Q: What does DFT (LDA) give for tetragonal Nb$_{3}$In in P4/mmm (remark: doubtful: it includes the strain energy of another functional's geometry)?
A: The formation energy is -0.03 eV/atom.

Task: estimate the DFT (LDA) result for tetragonal PbAg$_{2}$Se$_{2}$ in I4/mmm.
Answer: formation energy -0.15 eV/atom

Task: estimate the PET-OMat-S+D3(BJ) (machine-learned potential) result for rhombohedral TiSeHI in R3m.
Answer: formation energy -0.87 eV/atom

Q: What does WC give for Rb5HBr3F in Cm (remark: doubtful: it includes the strain energy of another functional's geometry)?
A: The formation energy is -1.64 eV/atom.